{"compound": "GeHfNZr", "space_group": "R3m", "system": "-1.5% uniaxial strain parallel to [0001]", "method": "DFT-PBEsol", "remark": "doubtful", "energy relative to the unstrained cell [meV/atom]": 1.345}
{"compound": "GaN7Sc6", "space_group": "Immm", "system": "biaxial ε∥ = +1%, (001) plane", "method": "SevenNet-l3i5 (machine-learned potential)", "energy relative to the unstrained cell [meV/atom]": 2.920, "mean in-plane stress, positive in tension [GPa]": 4.082}
{"compound": "AlN", "system": "biaxial ε∥ = +1.5%, (0001) plane", "method": "AM05", "energy relative to the unstrained cell [meV/atom]": 6.303, "mean in-plane stress, positive in tension [GPa]": 6.296}
{"compound": "sphalerite (SZn)", "system": "+2% uniaxial strain parallel to [111]", "method": "Stillinger-Weber (force field)", "energy relative to the unstrained cell [meV/atom]": 1.532, "uniaxial stress, positive in tension [GPa]": 1.071}
{"compound": "LiNaO4Ta2", "space_group": "P-3m1", "system": "biaxial ε∥ = +0.8%, (0001) plane", "method": "DFT-PBE", "energy relative to the unstrained cell [meV/atom]": 2.081, "mean in-plane stress, positive in tension [GPa]": 3.961}
{"compound": "AgSbTi2O6", "space_group": "R3", "system": "-1.5% biaxial strain in the (0001) plane", "method": "MACE-MPA-0 (machine-learned potential)", "remark": "doubtful: it relaxed to a cell whose proportions differ from the given one's by over 8%", "energy relative to the unstrained cell [meV/atom]": 3.350, "mean in-plane stress, positive in tension [GPa]": -2.413}
{"compound": "Ag3Cu3In2", "space_group": "Pmm2", "system": "-1% uniaxial strain parallel to [100]", "method": "PET-OMat-S (machine-learned potential)", "remark": "doubtful: it relaxed to a cell whose proportions differ from the given one's by over 8%", "energy relative to the unstrained cell [meV/atom]": 0.427, "uniaxial stress, positive in tension [GPa]": -0.802}
{"compound": "O4SiZr", "space_group": "I4_1/amd", "system": "-4.5% strain along the [110] axis, no transverse cell relaxation", "method": "DFT-r2SCAN", "energy relative to the unstrained cell [meV/atom]": 21.78, "uniaxial stress, positive in tension [GPa]": -14.73}
{"compound": "hieratite (F6K2Si)", "system": "biaxial ε∥ = +3%, (001) plane", "method": "DFT-r2SCAN", "energy relative to the unstrained cell [meV/atom]": 3.076, "mean in-plane stress, positive in tension [GPa]": 1.095}
{"compound": "CsCl-type ClRb", "system": "+3.6% uniaxial strain parallel to [110]", "method": "SevenNet-l3i5 (machine-learned potential)", "energy relative to the unstrained cell [meV/atom]": 1.983, "uniaxial stress, positive in tension [GPa]": 0.530}
{"compound": "Co3Mn2Ni3", "space_group": "P-4m2", "system": "+1% uniaxial strain parallel to [001]", "method": "MEAM (force field)", "energy relative to the unstrained cell [meV/atom]": 0.500, "uniaxial stress, positive in tension [GPa]": 1.429}
{"compound": "Al2O3", "space_group": "R3m", "system": "+1.2% uniaxial strain along [0001]", "method": "PET-MAD-S 1.6+D3(BJ) (machine-learned potential)", "energy relative to the unstrained cell [meV/atom]": 1.648, "uniaxial stress, positive in tension [GPa]": 4.794}